YMnPb (P6₃/mmc) by r2SCAN+rVV10 => magnetic moment 1.28 μB/atom
BaSrCrTaO₆ (F4̄3m), pressurized to 6 GPa by AM05 (remark: not the ground state) => magnetic moment 0.30 μB/atom
CoAuCu (P3m1), biaxially strained by +2% in the (112̄0) plane by PBEsol => magnetic moment 0.57 μB/atom
W2CrSi2C5 (P3m1) by HSE12 => magnetic moment 0.27 μB/atom
MnS₂ (R3̄m), +3.6% equibiaxial strain in (0001), other strain components zero by r2SCAN+rVV10 => magnetic moment 1.00 μB/atom
CuAl2-type FeGe₂, biaxially strained by +2.4% in the (110) plane by HSEsol => magnetic moment 0.71 μB/atom
corundum-type V₂O₃ (R3̄c), under uniaxial strain of +2.4% in the [0001] direction, other dimensions fixed by HSE06 => magnetic moment 0.80 μB/atom
B2 MnRh by HSEsol => magnetic moment 2.33 μB/atom
LaMnFePb₂ (I4̄m2) by optB86b-vdW (remark: not the ground state) => magnetic moment 1.24 μB/atom
Cr2O (P-3m1), on the lattice of V2O by HSE06 => magnetic moment 1.43 μB/atom
Fe₃Cu₃Sb₂As (P6̄) by PBEsol+SOC (remark: not the ground state) => magnetic moment 0.88 μB/atom
V₂PtS₄Se₂ (P3m1), using the Sn₂PtS₄Se₂ cell parameters by PBEsol+SOC => magnetic moment 0.25 μB/atom